Computed values

compound, space group, theory, remark, energy relative to the Pmm2 structure [meV/atom]
ordered Ti0.5Hf0.5, "P4/mmm, No. 123", revPBE, doubtful: it includes the strain energy of another functional's geometry, 78.15